Simulation summary

* Hf₂MoIn [Cmmm]: LDA (VWN) electronic DOS in a window of about ±0.4 eV centered on the Fermi energy 0.593 states/eV per atom